With HSE06 ΔSCF on r²SCAN geometries, we obtain for an In atom (with a share of the trapped electrons; neighbours O at 2.12, 2.26, 2.29 and 2.48 Å; nearest metal In at 2.89 Å; 1.85 Å from the defect) at an O vacancy (charge 0; the missing O was bonded to 2 In and 1 Ga; nearest metals In at 1.9 Å, In at 2.0 Å, Ga at 2.9 Å, Zn at 3.9 Å and Zn at 4.0 Å) in low-density non-crystalline InGaZnO$_{4}$ (mass density 5.53 g/cm³) (remark: not checked against measurements; a learned potential made the glass) an In 3d BE shift vs. mean In BE of the defect-free film of -0.10 eV.
With HSE06 ΔSCF on r²SCAN geometries, we obtain for an In atom (neighbours O at 2.03, 2.17, 2.26 and 2.32 Å; H at 1.76 Å; nearest metal Zn at 3.38 Å; 1.76 Å from the defect) at an O vacancy holding one H (charge -1; as H on metal; the missing O was bonded to 2 In, 1 Ga and 1 Zn; nearest metals In at 2.0 Å, Zn at 2.0 Å, Ga at 2.5 Å, In at 2.6 Å and Zn at 3.1 Å) in amorphous multicomponent oxide with In, Ga and Zn cations in a mole ratio of 1:3:6 (remark: not checked against measurements; a learned potential made the glass; the structure isn't a minimum in HSE06; metals trap two of the electrons, and in HSE06 such forms are almost never as stable as charge +1; includes a lasting rearrangement of the glass; without the cell's charged background, about 0.2 eV higher per unit of positive charge) an In 3d BE shift vs. mean In BE of the defect-free film of 0.11 eV.
With HSE06 ΔSCF on r²SCAN geometries, we obtain for an In atom (with a share of the trapped electrons; neighbours O at 2.07, 2.13 and 2.13 Å; H at 2.34 Å; nearest metal In at 2.97 Å; 1.66 Å from the defect) at an O vacancy holding one H (charge -1; as H on metal; the missing O was bonded to 3 In and 1 Zn; nearest metals In at 1.7 Å, In at 2.0 Å, In at 2.3 Å, In at 3.5 Å and In at 3.9 Å) in amorphous In-Ga-Zn oxide (In:Ga:Zn = 10:1:1) (remark: not checked against measurements; a learned potential made the glass; it may ionize in a larger cell; metals trap two of the electrons, and in HSE06 such forms are almost never as stable as charge +1; without the cell's charged background, about 0.2 eV higher per unit of positive charge) an In 3d BE shift vs. mean In BE of the defect-free film of -0.31 eV.
With LAK ΔSCF on r²SCAN geometries, we obtain for an In atom (neighbours O at 2.09, 2.10, 2.12, 2.18 and 2.21 Å; nearest metal Zn at 3.20 Å; 3.52 Å from the defect) at an O vacancy (charge +2; the missing O was bonded to 1 In, 1 Ga and 2 Zn; nearest metals Zn at 2.4 Å, Zn at 2.4 Å, Ga at 2.6 Å, Zn at 3.3 Å and Ga at 3.4 Å) in amorphous In-Ga-Zn oxide (In:Ga:Zn = 1:1:2) (remark: not checked against measurements; a learned potential made the glass; includes a lasting rearrangement of the glass; without the cell's charged background, about 0.2 eV higher per unit of positive charge) an In 3d BE shift vs. mean In BE of the defect-free film of -0.49 eV.
With HSE06 ΔSCF on r²SCAN geometries, we obtain for an In atom (with a share of the trapped electrons; neighbours O at 2.08, 2.12 and 2.15 Å; nearest metal In at 2.77 Å; 4.23 Å from the defect) at interstitial H (charge -1; as a hydroxyl; nearest metals Ga at 2.5 Å, Zn at 2.7 Å, In at 2.8 Å, Ga at 3.4 Å and Zn at 3.6 Å) in amorphous In-Ga-Zn oxide (In:Ga:Zn = 1:1:4) (remark: not checked against measurements; a learned potential made the glass; metals trap two of the electrons, and in HSE06 such forms are almost never as stable as charge +1; includes a lasting rearrangement of the glass; without the cell's charged background, about 0.2 eV higher per unit of positive charge) an In 3d BE shift vs. mean In BE of the defect-free film of -0.47 eV.
Calculations on an In atom (with a share of the trapped electrons; neighbours O at 2.22, 2.27, 2.31 and 2.62 Å; nearest metal Zn at 2.91 Å; 2.6 Å from the defect) at an O vacancy holding one H (charge -1; as H on metal; the missing O was bonded to 4 In; nearest metals In at 1.7 Å, In at 2.2 Å, In at 2.3 Å, In at 2.6 Å and In at 3.7 Å) in amorphous multicomponent oxide with In, Ga and Zn cations in a mole ratio of 5:1:6 with HSE06 ΔSCF on r²SCAN geometries (remark: not checked against measurements; a learned potential made the glass; it may ionize in a larger cell; metals trap two of the electrons, and in HSE06 such forms are almost never as stable as charge +1; without the cell's charged background, about 0.2 eV higher per unit of positive charge) yield an In 3d BE shift vs. mean In BE of the defect-free film of -0.78 eV.
Calculations on an In atom (neighbours O at 2.08, 2.13, 2.22 and 2.22 Å; H at 1.84 Å; nearest metal Zn at 2.97 Å; 1.84 Å from the defect) at an O vacancy holding one H (charge +1; as H on metal; the missing O was bonded to 4 In; nearest metals In at 2.0 Å, In at 2.2 Å, In at 2.8 Å, In at 3.0 Å and In at 3.6 Å) in a-InZnO (In:Zn = 5:1) with LAK ΔSCF on r²SCAN geometries (remark: not checked against measurements; a learned potential made the glass; without the cell's charged background, about 0.2 eV higher per unit of positive charge) yield an In 3d BE shift vs. mean In BE of the defect-free film of 0.43 eV.
With HSE06 ΔSCF, we obtain for an In atom (bonded to 4 O at 2.12 to 2.36 Å and 1 Si at 2.65 Å; 1.9 Å from the defect's centre; 1.1 Å into the amorphous InGaZnO4 from the interface) at an O vacancy (charge 0; 0.4 Å into the amorphous SiO2 from the interface) in a stack of amorphous SiO2 on amorphous InGaZnO4 (model 2) (remark: atoms' shifts narrowly missed their lab check; one small model of the interface; includes a wider rearrangement of the stack) an E$_{B}$ − ⟨E$_{B}$⟩ for In 3d (average taken inside the amorphous InGaZnO$_{4}$ without the defect) of -0.03 eV.